Simulation summary

Q: What does hybrid DFT (HSE06) give for oxygen-vacancy–nitrogen complex near the interface of an amorphous Al₂O₃ film on amorphous InGaZnO₄ (depth in a-Al₂O₃ = 1.2 Å, relative to interface 1) (remark: one site in one model)?
A: The net spin moment (charge state 0) is 1 μB, the length of the N atom's shortest bond, to Al (charge state 0) is 1.858 Å, the intrinsic atomic orbital (IAO) charge of the N atom (charge state 0) is -0.69 e and the largest Hirshfeld spin of one atom, on N (charge state 0) is 0.79 μB.

Q: What does hybrid DFT (HSE06) give for a Si dangling bond (backed by three Si, a centre of the Pb family) near the interface of SiO2 on Si(001) (1.0 Å into the Si from interface 1) (remark: one site in one model)?
A: The net spin moment (charge state 0) is 1 μB, the length of the Si atom's shortest bond, to Si (charge state 0) is 2.312 Å, the intrinsic atomic orbital (IAO) charge of the Si atom (charge state 0) is -0.12 e and the largest Hirshfeld spin of one atom, on Si (charge state 0) is 0.62 μB.

Q: What does hybrid DFT (HSE06) give for interstitial C near the SiO₂/4H-SiC interfaces on both polar faces (depth 2.2 Å in a-SiO₂ from interface 2 with the C face (0001̄) of 4H-SiC, bonding 2O+1Si (charge +2) and 1O+2Si (charge -2)) (remark: one site in one model)?
A: The net spin moment (charge state -2) is 0.00 μB, the length of the C atom's shortest bond, to O (charge state -2) is 1.491 Å and the intrinsic atomic orbital (IAO) charge of the C atom (charge state -2) is -0.80 e.

Task: estimate the hybrid DFT (HSE06) result for Cl on S's site beside a vacancy of S in the same plane in free-standing monolayer 2H-MoS2 (remark: such sites, shapes and spins missed their lab check).
Answer: net spin moment (charge +1) 0.0 μB, distance from the Cl atom to its nearest neighbour, Mo (charge +1) 2.43 Å, Bader charge of the Cl atom (charge +1) -0.52 e, net spin moment (charge 0) 1 μB, distance from the Cl atom to its nearest neighbour, Mo (charge 0) 2.46 Å and Bader charge of the Cl atom (charge 0) -0.53 e

Q: What does hybrid DFT (HSE06) give for a single oxygen vacancy flanked by 2 N that substitute for 2 O, near the interface of amorphous HfO₂ on amorphous InGa₃Zn₂O₈ (depth in a-HfO₂ = 0.2 Å, relative to interface 1) (remark: one site in one model)?
A: The net spin moment (charge state +2) is 0.00 μB.

Q: What does hybrid DFT (HSE06) give for near-interface W_Ga plus H in an a-Al₂O₃/a-InGa₃Zn₂O₈ stack (depth in a-InGa₃Zn₂O₈ = 0.6 Å, relative to interface 1) (remark: one site in one model; the passivant doesn't stay bonded at the defect)?
A: The net spin moment (charge state +4) is 0.00 μB.

Task: estimate the hybrid DFT (HSE06) result for missing O atom near the interface of amorphous SiO₂ with amorphous InGaZnO₄, atomistic model 2 (mixed Ga/In/Zn coordination (2/1/1), 6.4 Å inside a-InGaZnO₄ from interface 2) (remark: one site in one model).
Answer: net spin moment (charge state 0) 0.00 μB and shortest distance across the vacancy, Ga-In (charge state 0) 2.74 Å

Q: What does r²SCAN+rVV10 give for isolated Co atom on a suspended pristine 1T-SnS₂ monolayer (at the relaxed adatom position)?
A: The net spin moment is 1 μB.